Computed values

We ran ωB97M-V//r2SCAN+rVV10 on the ligand transfer F* + SiBr4 → Br* + SiFBr3, which hands Br to a top Mg atom (originally bonded to 5 F) on MgF$_{2}$(110) surface (1.58 nm² slab cell) (remark: r2SCAN+rVV10 missed its lab check on barriers) and found that its energy barrier from the adsorbed state is 0.66 eV, its relative energy of the transition state, with the separated reactants as zero is -0.10 eV and its transition-state energy relative to the adsorbed products is 0.54 eV. When the etch step (*Si)2(*SiBr)SiBr + NH3(g) → (*Si)2(*SiBr)Si(NH2) + HBr(g) (NH3 replacing Br) on Br-terminated Si(100)-(2×1) (one Br per dimer atom) (A$_{cell}$ = 1.18 nm²) is calculated with HSE06-D3(BJ)//r2SCAN+rVV10 (remark: r2SCAN+rVV10 missed its lab check on barriers), the activation energy E$_{a}$ with respect to the adsorbed reactant state is 0.53 eV, the transition-state energy minus the sum of the isolated reactant energies is 0.36 eV, the activation energy E$_{a}$ of the reverse reaction from an intermediate is 0.30 eV and the overall barrier height (greatest energy of any state above any preceding one, desorption steps included) is 0.68 eV.